DFT results

According to DD-PBE0 on HSE06 geometries, Ga_{Zr} in monoclinic O₂Zr (charge +2, spin 3/2, about C1 symmetry, nucleus: O with 3 Zr at 2.09 to 2.17 Å and 1 O at 2.30 Å, 5.15 Å from the atom with the most spin) (remark: a lower, rearranged state exists) has an isotropic part of the ¹⁷O hyperfine tensor of -15.2 MHz, an axial component of the ¹⁷O hyperfine tensor, (A∥ − A_iso)/2 of -16.6 MHz, a ¹⁷O nuclear quadrupole coupling e²Qq/h of -4.62 MHz and a Voronoi spin population of the atom of 0.307 electrons.

According to r²SCAN on HSE06 geometries, Lu_{Hf} in monoclinic HfO₂ (P2₁/c, No. 14) (charge 0, spin 1/2, about C1 symmetry, nucleus: O with 2 Hf at 2.01 to 2.03 Å and 1 Lu at 2.24 Å, 2.85 Å from the atom with the most spin) (remark: a lower, rearranged state exists; in a test radical the isotropic part was over 25% off the all-electron value) has an isotropic part of the ¹⁷O hyperfine tensor of -5.78 MHz and an axial component of the ¹⁷O hyperfine tensor, (A∥ − A_iso)/2 of -7.30 MHz.

According to DFT-HSE06, Mo on Al's site in α-Al2O3 (R-3c) (charge +2, spin 1/2, about C1 symmetry, nucleus: O with 3 Al at 1.89 to 2.07 Å and 1 Mo at 2.02 Å, 2.02 Å from the atom with the most spin) has an isotropic part of the ¹⁷O hyperfine tensor of -3.81 MHz, an axial component of the ¹⁷O hyperfine tensor, (A∥ − A_iso)/2 of -6.35 MHz, a ¹⁷O nuclear quadrupole coupling e²Qq/h of 3.11 MHz, an asymmetry parameter of the electric-field-gradient (EFG) tensor of 0.11, a Voronoi spin population of the atom of 0.041 electrons and an atomic s spin population ρ_s (PAW sphere) of 0.001 electrons.

According to r²SCAN on HSE06 geometries, Bi_{In} in bixbyite In₂O₃ (charge +1, spin 1/2, on the In site with 6 O at a mean 2.19 Å, about C2 symmetry, nucleus: O with 3 In at 2.17 to 2.26 Å and 1 Bi at 2.23 Å, 2.23 Å from the atom with the most spin, mean of 2 alike) (remark: in a test radical the isotropic part was over 25% off the all-electron value) has an isotropic part of the ¹⁷O hyperfine tensor of -52.3 MHz and an axial component of the ¹⁷O hyperfine tensor, (A∥ − A_iso)/2 of -16.1 MHz.

At the PBEsol on HSE06 geometries level, F on O's site next to Mg on Ga's site in β-Ga2O3 (C2/m) (charge +1, spin 1/2, on the O site with 3 Ga at a mean 1.91 Å and the Ga site with 6 O at a mean 2.00 Å, about C1 symmetry, nucleus: O with 2 Ga at 1.92 to 2.11 Å and 1 Mg at 2.13 Å, with the most spin) shows an isotropic part of the ¹⁷O hyperfine tensor of -22.1 MHz, an axial component of the ¹⁷O hyperfine tensor, (A∥ − A_iso)/2 of -78.2 MHz, a ¹⁷O nuclear quadrupole coupling e²Qq/h of -6.41 MHz and a Voronoi spin population of the atom of 0.536 electrons.

At the r²SCAN on HSE06 geometries level, Tc_{Ti} in tetragonal O₃SrTi (charge +1, spin 1, about C1 symmetry, nucleus: O with 1 Tc at 1.94 Å, 1 Ti at 2.02 Å and 2 Sr at 2.69 to 2.74 Å, 1.94 Å from the atom with the most spin) (remark: some of the distortion may be the host's own; in a test radical the isotropic part was over 25% off the all-electron value) shows an isotropic part of the ¹⁷O hyperfine tensor of -2.75 MHz and an axial component of the ¹⁷O hyperfine tensor, (A∥ − A_iso)/2 of -5.41 MHz.

According to DD-PBE0 on HSE06 geometries, Cr_{Hf} in ordered Hf₀.₅Zr₀.₅O₂ (Pc, No. 7) (polar orthorhombic phase, Hf and Zr in alternate (001) planes, charge -1, spin 3/2, about C1 symmetry, nucleus: O with 1 Cr at 2.00 Å, 1 Hf at 2.03 Å and 1 Zr at 2.15 Å, 2.0 Å from the atom with the most spin) has an isotropic part of the ¹⁷O hyperfine tensor of 2.73 MHz, an axial component of the ¹⁷O hyperfine tensor, (A∥ − A_iso)/2 of 1.42 MHz and a Voronoi spin population of the atom of 0.012 electrons.

At the DD-PBE0 on HSE06 geometries level, the (F_{O}–Al_{Ge}) defect complex in α-quartz GeO₂ (P3₁21, No. 152) (charge +1, spin 1/2, about C1 symmetry, nucleus: O with 1 Al at 1.69 Å and 1 Ge at 1.73 Å, 2.76 Å from the atom with the most spin) (remark: HSE06, which gave the structure, may spread the hole too far) shows an isotropic part of the ¹⁷O hyperfine tensor of -9.73 MHz, an axial component of the ¹⁷O hyperfine tensor, (A∥ − A_iso)/2 of -9.75 MHz, a ¹⁷O nuclear quadrupole coupling e²Qq/h of -5.68 MHz and a Voronoi spin population of the atom of 0.054 electrons.

According to r²SCAN on HSE06 geometries, S on O's site next to a vacancy of Zn in wurtzite ZnO (P63mc) (charge -1, spin 1/2, about Cs symmetry, nucleus: O with 4 Zn at 1.96 to 1.99 Å, 3.59 Å from the atom with the most spin, mean of 2 alike) (remark: this charge is never the stable one; in a test radical the isotropic part was over 25% off the all-electron value) has an isotropic part of the ¹⁷O hyperfine tensor of -4.69 MHz and an axial component of the ¹⁷O hyperfine tensor, (A∥ − A_iso)/2 of -4.28 MHz.

At the PBEsol on HSE06 geometries level, La on Hf's site in HfSiO4 (I41/amd) (charge 0, spin 1/2, about C1 symmetry, nucleus: O with 1 Si at 1.65 Å and 1 Hf at 2.09 Å, with the most spin) (remark: the defect's images may have set the spin's place) shows an isotropic part of the ¹⁷O hyperfine tensor of -31.5 MHz, an axial component of the ¹⁷O hyperfine tensor, (A∥ − A_iso)/2 of -67.9 MHz, a ¹⁷O nuclear quadrupole coupling e²Qq/h of -6.14 MHz and a Voronoi spin population of the atom of 0.425 electrons.

At the DFT-HSE06 level, the (N_{O}–Ga_{Sn}) defect complex in tetragonal rutile O₂Sn (charge -1, spin 1/2, about C2v symmetry, nucleus: O with 3 Sn at 2.06 to 2.08 Å, 2.97 Å from the atom with the most spin, mean of 4 alike) shows an isotropic part of the ¹⁷O hyperfine tensor of -2.42 MHz, an axial component of the ¹⁷O hyperfine tensor, (A∥ − A_iso)/2 of -2.06 MHz, a ¹⁷O nuclear quadrupole coupling e²Qq/h of 6.52 MHz, an asymmetry parameter of the electric-field-gradient (EFG) tensor of 0.06, a Voronoi spin population of the atom of 0.010 electrons and a p-orbital spin population in the atom's PAW sphere of 0.008 electrons.

At the r²SCAN on HSE06 geometries level, N on O's site next to interstitial H in cubic Y2O3 (Ia-3) (charge +1, spin 1/2, about C1 symmetry, nucleus: O with 4 Y at 2.25 to 2.34 Å, 3.02 Å from the atom with the most spin) (remark: this charge is never the stable one; in a test radical the isotropic part was over 25% off the all-electron value) shows an isotropic part of the ¹⁷O hyperfine tensor of -3.08 MHz and an axial component of the ¹⁷O hyperfine tensor, (A∥ − A_iso)/2 of -3.23 MHz.

According to PBEsol on HSE06 geometries, C on Si's site next to S on O's site in α-quartz SiO2 (P3221) (charge +1, spin 1/2, about C1 symmetry, nucleus: O with 2 Si at 1.61 Å, 3.15 Å from the atom with the most spin) has an isotropic part of the ¹⁷O hyperfine tensor of -3.08 MHz, an axial component of the ¹⁷O hyperfine tensor, (A∥ − A_iso)/2 of -1.73 MHz, a ¹⁷O nuclear quadrupole coupling e²Qq/h of -5.09 MHz and a Voronoi spin population of the atom of 0.012 electrons.